Simulation summary

indium β-alumina (InAl11O17), temperature: 300 / r2SCAN meta-GGA / mean lattice thermal conductivity with one isotope of each element at 300 K by the Boltzmann equation in r2SCAN: 6.94 W/(m K) / share of the heat-carrying phonons' scattering that is by four-phonon collisions at 300 K by the Boltzmann equation in r2SCAN: 11.0 % / free path beyond which half of the heat is carried at 300 K by the Boltzmann equation in r2SCAN: 18.6 nm
Sc6Ti2O13 [#38] / r2SCAN meta-GGA / largest coupling of a longitudinal thickness vibration: 0.6 % / largest longitudinal piezoelectric strain coefficient: 4.0 pC/N / largest longitudinal piezoelectric stress coefficient: 0.54 C/m² / largest transverse coefficient e31,f of a clamped film: 0.41 C/m² / largest longitudinal piezoelectric voltage coefficient: 20.1 mV m/N / largest harvesting figure e31,f²/ε: 1.3 GPa
Ti3Rh2SnO [#227] / DFT (PBEsol) / bulk modulus: 195 GPa
NaNbTe2 [#194] / r2SCAN+rVV10 / density: 6.14 g/cm³ / energy above competing phases: 22 meV/atom / cohesive energy: 3.98 eV/atom